compound & symmetry & system & functional & result \\
\hline
W & Pm-3n & A15 structure, in shear on (011) along [100], other stresses relaxed & r2SCAN & strain energy (at 1.4% shear strain) 1.1 meV/atom; strain energy (at 3.5% shear strain) 6.6 meV/atom; strain energy (at 7% shear strain) 26.3 meV/atom; strain energy (at 10.5% shear strain) 58.7 meV/atom; strain energy (at 14% shear strain) 103.3 meV/atom; strain energy (at 17.5% shear strain) 159.3 meV/atom \\
AlAs & F-43m & under (111)[-1-12] shear, all other stress components relaxed & r2SCAN & strain energy (at 21% shear strain) 134.9 meV/atom; strain energy (at 24.5% shear strain) 186.3 meV/atom; strain energy (at 28% shear strain) 244.8 meV/atom \\
Ge & Fd-3m & ordered alloy formed by replacing 1 out of every 16 Ge atoms with Si, charge-neutral Ge15Si cell with F-43m symmetry, sheared on the (111) plane in the [11-2] direction, remaining stresses relaxed to zero & r2SCAN & strain energy (at 1.4% shear strain) 0.6 meV/atom; strain energy (at 3.5% shear strain) 4.0 meV/atom; strain energy (at 7% shear strain) 15.6 meV/atom; strain energy (at 10.5% shear strain) 33.7 meV/atom; strain energy (at 14% shear strain) 57.0 meV/atom; strain energy (at 17.5% shear strain) 84.2 meV/atom \\
ZrN & Fm-3m & in tension along [221], other stresses relaxed & r2SCAN & strain energy (at 1% tensile strain) 1.3 meV/atom; strain energy (at 2.5% tensile strain) 7.8 meV/atom; strain energy (at 5% tensile strain) 30.7 meV/atom; strain energy (at 7.5% tensile strain) 67.2 meV/atom; strain energy (at 10% tensile strain) 116.3 meV/atom; strain energy (at 12.5% tensile strain) 176.4 meV/atom \\
Zr & P63/mmc & tensile loading in the [2-1-10] direction, uniaxial stress state & r2SCAN & strain energy (at 1% tensile strain) 0.8 meV/atom; strain energy (at 2.5% tensile strain) 4.9 meV/atom; strain energy (at 3.8% tensile strain) 10.6 meV/atom; strain energy (at 4.4% tensile strain) 13.9 meV/atom; strain energy (at 5% tensile strain) 17.4 meV/atom; strain energy (at 5.3% tensile strain) 19.3 meV/atom \\
WC & P-6m2 & structure type WC, shear plane (11-22), shear direction [11-2-3], other σ_ij = 0 & r2SCAN & strain energy (at 21% shear strain) 399.1 meV/atom; strain energy (at 24.5% shear strain) 522.6 meV/atom; strain energy (at 28% shear strain) 653.8 meV/atom; strain energy (at 29.8% shear strain) 719.9 meV/atom; strain energy (at 31.5% shear strain) 789.0 meV/atom \\
Cu6Sn5 & C2/c & η′-phase structure, axes b < c < a, β = 98°, in shear on (110) along [1-10], other stresses relaxed & r2SCAN & strain energy (at 1.4% shear strain) 0.5 meV/atom; strain energy (at 3.5% shear strain) 3.1 meV/atom; strain energy (at 7% shear strain) 11.9 meV/atom; strain energy (at 10.5% shear strain) 25.7 meV/atom; strain energy (at 14% shear strain) 43.4 meV/atom; strain energy (at 17.5% shear strain) 63.4 meV/atom \\
MgAl2O4 & Fd-3m & spinel, uniaxial-stress tension along [111] & r2SCAN & strain energy (at 1% tensile strain) 1.1 meV/atom; strain energy (at 2.5% tensile strain) 6.7 meV/atom; strain energy (at 5% tensile strain) 26.5 meV/atom; strain energy (at 7.5% tensile strain) 58.4 meV/atom; strain energy (at 10% tensile strain) 101.5 meV/atom; strain energy (at 12.5% tensile strain) 154.2 meV/atom \\